DFT results

r2SCAN gives orthorhombic Rh-Pd-Pt-Sn compound RhPdPtSn in Pmmm a L* (CIELAB colour) of 82, a CIE 1976 a* coordinate of 0.00, a yellowness (b*) of 2 and a chroma C* of 2. r²SCAN shifted to the HSE06 gap predicts that Sr2BrClF2 in P4mm has a photon energy hν at the 1 per micron onset of direct absorption of 7.17 eV, a calculated absorption threshold measured from the band-gap energy of 0.29 eV, a photon energy hν at the 10 per micron onset of direct absorption of 7.68 eV, an absorption coefficient at 589 nm from direct transitions of 0.00 per μm and an ideal solar cell efficiency for a 0.5 μm thick absorber with direct absorption only of 0.0 %. r²SCAN+rVV10 gives orthorhombic Ag2BiTe3 (silver bismuth telluride) in Cmcm a distance between the nearest silver and tellurium atoms of 2.92 Å and a distance between the nearest bismuth and tellurium atoms of 3.01 Å. r2SCAN gives rhombohedral YCuF6 (yttrium copper fluoride) in R-3 an energy above the convex hull of 58 meV/atom, a cohesive energy Ec of 4.68 eV/atom and a calculated density of 4.02 g/cm^3.